Calculated properties

| Compound | Symmetry | System | Functional | Surface energy [J/m²] |
|---|---|---|---|---|
| As2Se2S | C2/m | (401) surface | r2SCAN+rVV10 | 0.2 |
| ScGeSe₃ | R3̄, rhombohedral | (0001) surface | r2SCAN+rVV10 | 0.1 |
| Fe₃Ir | P6̄m2, hexagonal | (202̄3) surface | DFT-r2SCAN | 2.1 |
| ZrPdSn | F-43m | (210) surface | DFT-r2SCAN | 1.9 |
| ZrTa₂B₆ | P6/mmm, hexagonal | (303̄2) surface | DFT-r2SCAN | 2.2 |
| TiTaSi | Fddd, orthorhombic | (011) surface | DFT-r2SCAN | 2.4 |
| Na3OI | Pm-3m | (110) surface | DFT-r2SCAN | 0.5 |
| Nb₄GaC₂ | P6₃/mmc, hexagonal | (101̄0) surface | DFT-r2SCAN | 2.3 |
| Ba₂ZnMoO₆ | Fm3̄m, cubic | (210) surface | DFT-r2SCAN | 1.0 |
| Ni7O8 | Fm-3m | (211) surface | DFT-r2SCAN | 1.9 |
| Fe2TiAl | Fm-3m | (111) surface | DFT-r2SCAN | 2.3 |
| ilmenite NaSbO3 | R-3 | (0001) surface | r2SCAN+rVV10 | 0.5 |